DFT results

With PBEsol on r²SCAN geometries, we obtain for the recoil ejection of F from the surface of amorphous HfO2 with 6.7 OH per nm², then modified (OH replaced by F: 0.8 per nm²) (kick along the outward normal to the F atom, which has 1 F-Hf bond to the surface and is outermost, 1.19 nm² cell at 0 K) (remark: not checked against measurements; a learned potential made the glass) a frozen-atom removal energy (to take neutral F far away with every atom frozen) of 7.65 eV.
With r²SCAN+rVV10 on r²SCAN geometries, we obtain for the recoil ejection of Al from the surface of bare α-Al2O3(0001) (kick along the outward normal to the Al atom, which has 6 Al-O bonds to the surface and lies 1.01 Å below the highest atom, 1.37 nm² cell at 0 K) (remark: not checked against measurements) a frozen-atom removal energy (to take neutral Al far away with every atom frozen) of 17.02 eV.
Calculations on the recoil ejection of SiCl from the surface of initially bare Si(100), with buckled dimers (p(2×2)), then modified (added HCl: 0.8 per nm²) (kick along the outward normal to the group SiCl as a whole, which has 3 Si-Si bonds to the surface and whose Si lies 1.94 Å below the highest atom, 1.18 nm² cell at 0 K) with r²SCAN+rVV10 on r²SCAN geometries (remark: the same calculation in r2SCAN missed its lab check on differences between elements' cohesive energies) yield a frozen-atom removal energy (to take neutral SiCl far away with every atom frozen) of 6.56 eV.
Calculations on the recoil ejection of TiO from the surface of clean TiN(100) surface after addition of 1.4 O/nm² (kick along the outward normal to the group TiO as a whole, which has 5 Ti-N bonds to the surface and whose Ti lies 1.66 Å below the highest atom, 0.71 nm² cell at 0 K) with RPBE on r²SCAN geometries (remark: not checked against measurements) yield a frozen-atom removal energy (to take neutral TiO far away with every atom frozen) of 6.74 eV.
Calculations on the recoil ejection of Ge from the surface of bare Si0.5Ge0.5(100), with buckled dimers (p(2×2)) (kick 25° from the outward normal at a random open azimuth to the Ge atom, which has 2 Ge-Ge and 1 Ge-Si bonds to the surface and is outermost, 1.22 nm² cell at 0 K) with r²SCAN+rVV10 on r²SCAN geometries (remark: not checked against measurements) yield a frozen-atom removal energy (to take neutral Ge far away with every atom frozen) of 5.62 eV.
Calculations on the recoil ejection of H from the surface of α-quartz SiO2(0001) with 9.7 geminal silanols per nm² (kick along the outward normal to the H atom, which has 1 H-O bond to the surface and is outermost, 1.44 nm² cell at 0 K) with RPBE on r²SCAN geometries (remark: not checked against measurements) yield a frozen-atom removal energy (to take neutral H far away with every atom frozen) of 5.44 eV.
With RPBE on r²SCAN geometries, we obtain for the recoil ejection of Re from the surface of bare Re(0001) (kick along the outward normal to the Re atom, which has 9 Re-Re bonds to the surface and is outermost, 0.79 nm² cell at 0 K) (remark: the same calculation in r2SCAN missed its lab check on differences between elements' cohesive energies) a frozen-atom removal energy (to take neutral Re far away with every atom frozen) of 9.57 eV.
Calculations on the recoil ejection of NH from the surface of β polymorph of Si₃N₄ with 6.0 OH and 6.0 NH per nm² on its (0001) facet (kick along the outward normal to the group NH as a whole, which has 2 N-Si bonds to the surface and whose N lies 1.35 Å below the highest atom, 1.50 nm² cell at 0 K) with HSE06 on r²SCAN geometries (remark: not checked against measurements) yield a frozen-atom removal energy (to take neutral NH far away with every atom frozen) of 7.52 eV.
Calculations on the recoil ejection of O from the surface of bare α-MoO3(010) (kick along the outward normal to the O atom, which has 1 O-Mo bond to the surface and is outermost, 1.29 nm² cell at 0 K) with RPBE on r²SCAN geometries (remark: not checked against measurements; may be a few % off, from the pseudopotentials) yield a frozen-atom removal energy (to take neutral O far away with every atom frozen) of 6.77 eV.